Within r2SCAN-D4//ωB97X-D3(BJ), the reactant complex of the gas-phase ligand exchange MoH2Cp2 + Al(CH3)2Cl → MoHCp2Cl + AlH(CH3)2 (singlet) (remark: not checked against measurements) is found to have an enthalpy at 298 K relative to the separated reactants of -81.9 kJ/mol. Within PW6B95-D3(BJ)//ωB97X-D3(BJ), the pre-reaction complex of the gas-phase oxidative addition RhCl(PF3) + SiH2Cl2 → RhH(SiHCl2)Cl(PF3) (triplet) (remark: not checked against measurements) is found to have an enthalpy at 298 K relative to the separated reactants of -47.9 kJ/mol. Within r2SCAN-D4//ωB97X-D3(BJ), the product complex of the gas-phase silylation Pt(acac)2 + Si2H6 → Pt(SiH3)(acac) + SiH3OC(CH3)(CHC(CH3)(O)) (singlet; acac: acetylacetonate) (remark: not checked against measurements) is found to have an enthalpy at 298 K relative to the separated reactants of -104.1 kJ/mol. the reactant complex of the gas-phase reaction RuO4 + SiF(OSiH3)3 → RuO3(OSi(OSiH3)3)F (singlet; second reactant: a molecular model of a fluoride; surface modeled: silica) was studied in r2SCAN-D4//ωB97X-D3(BJ) (remark: not checked against measurements), where its enthalpy at 298 K relative to the separated reactants equals -20.2 kJ/mol. the reactant complex of the gas-phase reaction CoCp(CO) + SiF(OH)(OSiH3)2 → CoH(OSiF(OSiH3)2)Cp(CO) (triplet; second reactant: a molecular model of a silanol beside a fluoride; surface modeled: silica) was studied in PBE0-D3(BJ)//ωB97X-D3(BJ) (remark: not checked against measurements), where its enthalpy at 298 K relative to the separated reactants equals -40.4 kJ/mol. the reactant complex of the gas-phase protolysis Ir(MeCp)(cod) + HI → Ir(cod)I + MeCpH (singlet; MeCpH: 1-methylcyclopentadiene, cod: 1,5-cyclooctadiene) was studied in r2SCAN-D4//ωB97X-D3(BJ) (remark: not checked against measurements), where its enthalpy at 298 K relative to the separated reactants equals -31.0 kJ/mol. Within ωB97M-V//ωB97X-D3(BJ), the reactant complex of the gas-phase insertion TiCpCl3 + SiCl2 → Ti(SiCl3)CpCl2 (singlet) (remark: not checked against measurements) is found to have an enthalpy at 298 K relative to the separated reactants of -30.1 kJ/mol. Within PBE0-D3(BJ)//ωB97X-D3(BJ), the reactant complex of the gas-phase abstraction Ni(tmeda)Cl2 + OH → Ni(CH3N(CH3)CH2CHN(CH3)CH3)Cl2 + H2O (doublet; tmeda: tetramethylethylenediamine) (remark: not checked against measurements; spin-contaminated) is found to have an enthalpy at 298 K relative to the separated reactants of -98.8 kJ/mol. Within PBE0-D3(BJ)//ωB97X-D3(BJ), the reactant complex of the gas-phase oxidative addition Ir(acac) + NH3 → IrH(acac)(NH2) (singlet; acac: acetylacetonate) (remark: not checked against measurements) is found to have an enthalpy at 298 K relative to the separated reactants of -171.4 kJ/mol. the product complex of the gas-phase ligand exchange Al(CH3CH(CH3)O)(CH3)2 + AlH3 → AlH(CH3CH(CH3)O)(CH3) + AlH2(CH3) (singlet) was studied in r2SCAN-D4//ωB97X-D3(BJ) (remark: not checked against measurements), where its enthalpy at 298 K relative to the separated reactants equals -199.2 kJ/mol. the prereaction adduct in the vapor-phase silylation RhCl(CO)2 + Si2Cl6 → Rh(SiCl3)(CO)2 + SiCl4 (singlet) was studied in PBE0-D3(BJ)//ωB97X-D3(BJ) (remark: not checked against measurements), where its enthalpy at 298 K relative to the separated reactants equals -64.2 kJ/mol. Within PBE0-D3(BJ)//ωB97X-D3(BJ), the gas-phase adduct of MoO2I2 with HCOOH preceding protonolysis to MoO2(HCOO)I and HI (singlet) (remark: not checked against measurements) is found to have an enthalpy at 298 K relative to the separated reactants of -43.0 kJ/mol. Within PW6B95-D3(BJ)//ωB97X-D3(BJ) (ωB97X-V for some structures), the reactant complex of the gas-phase reaction MoOF4 + Si(O)(OSiH3)2 → MoO(OSiF(OSiH3)2)F3 (singlet; second reactant: a molecular model of a silanone, which is an Si=O; surface modeled: silica) (remark: not checked against measurements) is found to have an enthalpy at 298 K relative to the separated reactants of -85.6 kJ/mol. Within r2SCAN-D4//ωB97X-D3(BJ), an intermediate formed when WO2Cl2 undergoes gas-phase ligand exchange with BH3 to yield WH(O)2Cl and BH2Cl (singlet, with both the old and the new bonds) (remark: not checked against measurements) is found to have an enthalpy at 298 K relative to the separated reactants of -51.0 kJ/mol. the product complex of the gas-phase ligand exchange Ir(MeCp)(chd) + Al(CH3)3 → Ir(CH3)(chd) + Al(MeCp)(CH3)2 (singlet; chd: 1,3-cyclohexadiene) was studied in PW6B95-D3(BJ)//ωB97X-D3(BJ) (remark: not checked against measurements), where its enthalpy at 298 K relative to the separated reactants equals 22.3 kJ/mol. Within r2SCAN-D4//ωB97X-D3(BJ), an intermediate formed when ScBr3 undergoes gas-phase ligand exchange with AlI3 to yield ScBr2I and AlBrI2 (singlet, with both the old and the new bonds) (remark: not checked against measurements) is found to have an enthalpy at 298 K relative to the separated reactants of -139.7 kJ/mol. Within PBE0-D3(BJ)//ωB97X-D3(BJ), an intermediate formed when AlF3 undergoes gas-phase ligand exchange with AlH(CH3)2 to yield AlHF2 and Al(CH3)2F (singlet, with both the old and the new bonds) (remark: not checked against measurements) is found to have an enthalpy at 298 K relative to the separated reactants of -177.4 kJ/mol. the reactant complex of the gas-phase silylation Ni(CH2CHCH2)2 + Si2H6 → Ni(CH2CHCH2)(SiH3) + SiH3CH2CHCH2 (singlet) was studied in r2SCAN-D4//ωB97X-D3(BJ) (remark: not checked against measurements), where its enthalpy at 298 K relative to the separated reactants equals -27.5 kJ/mol. an intermediate of the gas-phase ligand exchange Ni(CH2CHCH2)Cp + Al(CH3)2Cl → NiCpCl + Al(CH2CHCH2)(CH3)2 (singlet, with both the old and the new bonds) was studied in PBE0-D3(BJ)//ωB97X-D3(BJ) (remark: not checked against measurements; spin-contaminated), where its enthalpy at 298 K relative to the separated reactants equals -40.6 kJ/mol. Within r2SCAN-D4//ωB97X-D3(BJ), the pre-reactive complex for gas-phase ligand exchange between AlF3 and SiCl4 to form AlClF2 and SiCl3F (singlet) (remark: not checked against measurements) is found to have an enthalpy at 298 K relative to the separated reactants of -44.0 kJ/mol. an intermediate of the gas-phase reaction C6H5NH2 + SiCl(OSiH3)3 → HCl + Si(OSiH3)3(NHC6H5) (singlet, whose only reacting bonds are the old H-N and the new Si-N; second reactant: a molecular model of a chloride; surface modeled: silica) was studied in ωB97M-V//ωB97X-D3(BJ) (remark: not checked against measurements), where its enthalpy at 298 K relative to the separated reactants equals 9.6 kJ/mol. the reactant complex of the gas-phase protolysis Rh(acac)(cod) + HI → Rh(cod)I + Hacac (singlet; Hacac: acetylacetone (enol), acac: acetylacetonate, cod: 1,5-cyclooctadiene) was studied in PW6B95-D3(BJ)//ωB97X-D3(BJ) (remark: not checked against measurements), where its enthalpy at 298 K relative to the separated reactants equals -38.2 kJ/mol. the product complex of the gas-phase ligand exchange Ti(CH3CH(CH3)O)4 + AlH3 → TiH(CH3CH(CH3)O)3 + AlH2(CH3CH(CH3)O) (singlet) was studied in ωB97M-V//ωB97X-D3(BJ) (remark: not checked against measurements), where its enthalpy at 298 K relative to the separated reactants equals -179.5 kJ/mol. the WCl5···Si(OCH3)(OSiH3)3 reactant complex on the gas-phase pathway to W(CH3O)Cl4 + SiCl(OSiH3)3 (doublet; second reactant: a molecular model of a methoxy group; surface modeled: silica) was studied in r2SCAN-D4//ωB97X-D3(BJ) (remark: not checked against measurements; strong spin-orbit coupling is left out), where its enthalpy at 298 K relative to the separated reactants equals -68.4 kJ/mol.